First-principles data

Task: estimate the r2SCAN-D4//PBE0-D3(BJ) result for the gas-phase reaction BH2(tBu) → BH2 + tBu (remark: not checked against measurements).
Answer: bond dissociation enthalpy at 298 K 364.7 kJ/mol

Q: What does CCSD(T)//PBE0-D3(BJ) give for the gas-phase reaction GaMe2(dmae) → GaMe2 + dmae (dmae: 2-dimethylaminoethoxo) (remark: not checked against measurements)?
A: The bond dissociation enthalpy at 298 K is 484.3 kJ/mol.

Task: estimate the CCSD(T)//PBE0-D3(BJ) result for the gas-phase reaction ZrCp2Me2 → ZrCp2Me + Me (remark: not checked against measurements).
Answer: bond dissociation enthalpy at 298 K 260.7 kJ/mol

Q: What does CCSD(T)//PBE0-D3(BJ) give for the gas-phase reaction NbCl4Br → NbCl4 + Br (remark: not checked against measurements)?
A: The bond dissociation enthalpy at 298 K is 215.1 kJ/mol.

Task: estimate the ωB97M(2)//PBE0-D3(BJ) result for the gas-phase reaction Ge(iPr-amd)2 → Ge(iPr-amd) + iPr-amd (iPr-amd: N,N'-diisopropylacetamidinato) (remark: not checked against measurements).
Answer: bond dissociation enthalpy at 298 K 304.0 kJ/mol

Task: estimate the ωB97M(2)//PBE0-D3(BJ) result for the gas-phase reaction AsMe2(SH) → AsMe2 + SH (remark: not checked against measurements).
Answer: bond dissociation enthalpy at 298 K 275.2 kJ/mol

Task: estimate the r2SCAN-D4//PBE0-D3(BJ) result for the gas-phase reaction MoCl5(hmds) → MoCl5 + hmds (hmds: bis(trimethylsilyl)amido) (remark: not checked against measurements).
Answer: bond dissociation enthalpy at 298 K 143.0 kJ/mol

Task: estimate the r2SCAN-D4//PBE0-D3(BJ) result for the gas-phase reaction ZnMeI → ZnI + Me (remark: the same calculation in ωB97M-V missed its lab check).
Answer: bond dissociation enthalpy at 298 K 281.4 kJ/mol

Q: What does CCSD(T)//PBE0-D3(BJ) give for the gas-phase reaction WO2(OH)2 → WO2(OH) + OH (remark: not checked against measurements)?
A: The bond dissociation enthalpy at 298 K is 489.2 kJ/mol.

Q: What does ωB97M(2)//PBE0-D3(BJ) give for the gas-phase reaction AlCpCl2 → AlCpCl + Cl (remark: not checked against measurements)?
A: The bond dissociation enthalpy at 298 K is 471.5 kJ/mol.

Task: estimate the ωB97M(2)//PBE0-D3(BJ) result for the gas-phase reaction Hf(OMe)4(NCMe) → Hf(OMe)4 + MeCN (NCMe: acetonitrile) (remark: not checked against measurements).
Answer: bond dissociation enthalpy at 298 K 27.8 kJ/mol

Q: What does CCSD(T)//PBE0-D3(BJ) give for the gas-phase reaction GeH3(NEtMe) → GeH3 + NEtMe (remark: not checked against measurements)?
A: The bond dissociation enthalpy at 298 K is 299.7 kJ/mol.

Q: What does PBE0-D3(BJ) give for the gas-phase reaction Mo(OtBu)5 → Mo(OtBu)4 + OtBu (remark: not checked against measurements; a ground state's spin is unsure)?
A: The bond dissociation enthalpy at 298 K is 264.2 kJ/mol and the reaction entropy at 298 K and 1 bar is 207 J/(mol K).

Task: estimate the CCSD(T)//PBE0-D3(BJ) result for the gas-phase reaction ZnMeBr → ZnMe + Br.
Answer: bond dissociation enthalpy at 298 K 409.6 kJ/mol

Task: estimate the PBE0-D3(BJ) result for the gas-phase reaction Sb(vinyl)3 → Sb(vinyl)2 + vinyl (remark: not checked against measurements).
Answer: bond dissociation enthalpy at 298 K 256.5 kJ/mol and reaction entropy at 298 K and 1 bar 168 J/(mol K)

Task: estimate the CCSD(T)//PBE0-D3(BJ) result for the gas-phase reaction SiCl4(AsH3) → SiCl4 + AsH3 (remark: not checked against measurements; a ligand is only loosely held).
Answer: bond dissociation enthalpy at 298 K 2.6 kJ/mol

Task: estimate the ωB97M(2)//PBE0-D3(BJ) result for the gas-phase reaction Mo(C2Me2)(CO)5 → Mo(CO)5 + butyne (C2Me2: 2-butyne, butyne: 2-butyne) (remark: this method missed its lab check).
Answer: bond dissociation enthalpy at 298 K 118.5 kJ/mol

Q: What does PBE0-D3(BJ) give for the gas-phase reaction SeCl(NH2) → SeCl + NH2 (remark: not checked against measurements)?
A: The bond dissociation enthalpy at 298 K is 258.3 kJ/mol and the reaction entropy at 298 K and 1 bar is 145 J/(mol K).

Task: estimate the CCSD(T)//PBE0-D3(BJ) result for the gas-phase reaction CH2I2 → CHI2 + H.
Answer: bond dissociation enthalpy at 298 K 403.8 kJ/mol

Q: What does ωB97M(2)//PBE0-D3(BJ) give for the gas-phase reaction MoO(OH)4 → MoO(OH)3 + OH (remark: not checked against measurements)?
A: The bond dissociation enthalpy at 298 K is 306.0 kJ/mol.

Q: What does r2SCAN-D4//PBE0-D3(BJ) give for the gas-phase reaction Mo(NEt2)6 → Mo(NEt2)5 + NEt2 (remark: not checked against measurements; a species has a lower, rearranged form)?
A: The bond dissociation enthalpy at 298 K is 124.0 kJ/mol.

Task: estimate the ωB97M(2)//PBE0-D3(BJ) result for the gas-phase reaction WOF4(PH3) → WOF4 + PH3 (remark: this method missed its lab check).
Answer: bond dissociation enthalpy at 298 K 47.3 kJ/mol

Q: What does ωB97M(2)//PBE0-D3(BJ) give for the gas-phase reaction NbOCl3 → NbOCl2 + Cl (remark: not checked against measurements)?
A: The bond dissociation enthalpy at 298 K is 435.3 kJ/mol.

Task: estimate the CCSD(T)//PBE0-D3(BJ) result for the gas-phase reaction InMe2(NMe2) → InMe2 + NMe2 (remark: not checked against measurements).
Answer: bond dissociation enthalpy at 298 K 272.4 kJ/mol

Task: estimate the ωB97M-V//PBE0-D3(BJ) result for the gas-phase reaction SnCl2(NH2)2 → SnCl(NH2)2 + Cl.
Answer: bond dissociation enthalpy at 298 K 372.0 kJ/mol, Gibbs energy of reaction at 298 K and 1 bar 329 kJ/mol, Gibbs energy of reaction at 500 K and 1 bar 299 kJ/mol and Gibbs energy of reaction at 700 K and 1 bar 270 kJ/mol

Q: What does ωB97M-V//PBE0-D3(BJ) give for the gas-phase reaction CoI → Co + I (remark: spin-orbit coupling is treated only roughly)?
A: The bond dissociation enthalpy at 298 K is 231.9 kJ/mol, the Gibbs energy of reaction at 298 K and 1 bar is 203 kJ/mol, the Gibbs energy of reaction at 500 K and 1 bar is 183 kJ/mol and the Gibbs energy of reaction at 700 K and 1 bar is 162 kJ/mol.

Q: What does ωB97M-V//PBE0-D3(BJ) give for the gas-phase reaction BBr3(AsH3) → BBr3 + AsH3 (remark: this method missed its lab check)?
A: The bond dissociation enthalpy at 298 K is 9.7 kJ/mol, the Gibbs energy of reaction at 298 K and 1 bar is -35 kJ/mol, the Gibbs energy of reaction at 500 K and 1 bar is -66 kJ/mol and the Gibbs energy of reaction at 700 K and 1 bar is -97 kJ/mol.

Q: What does r2SCAN-D4//PBE0-D3(BJ) give for the gas-phase reaction PbMe → Pb + Me (remark: spin-orbit coupling is treated only roughly)?
A: The bond dissociation enthalpy at 298 K is 129.8 kJ/mol.

Task: estimate the ωB97M-V//PBE0-D3(BJ) result for the gas-phase reaction Al(dmamp)3 → Al(dmamp)2 + dmamp (dmamp: 1-dimethylamino-2-methyl-2-propoxo) (remark: not checked against measurements).
Answer: bond dissociation enthalpy at 298 K 527.4 kJ/mol, Gibbs energy of reaction at 298 K and 1 bar 460 kJ/mol, Gibbs energy of reaction at 500 K and 1 bar 412 kJ/mol and Gibbs energy of reaction at 700 K and 1 bar 364 kJ/mol

Task: estimate the PBE0-D3(BJ) result for the gas-phase reaction SnMe3(OAc) → SnMe3 + OAc (remark: not checked against measurements).
Answer: bond dissociation enthalpy at 298 K 382.5 kJ/mol and reaction entropy at 298 K and 1 bar 181 J/(mol K)

Q: What does ωB97M-V//PBE0-D3(BJ) give for the gas-phase reaction TiEt3 → TiEt2 + Et?
A: The bond dissociation enthalpy at 298 K is 241.9 kJ/mol, the Gibbs energy of reaction at 298 K and 1 bar is 194 kJ/mol, the Gibbs energy of reaction at 500 K and 1 bar is 160 kJ/mol and the Gibbs energy of reaction at 700 K and 1 bar is 125 kJ/mol.

Task: estimate the CCSD(T)//PBE0-D3(BJ) result for the gas-phase reaction WF6(AsH3) → WF6 + AsH3 (remark: a ligand is only loosely held).
Answer: bond dissociation enthalpy at 298 K 1.0 kJ/mol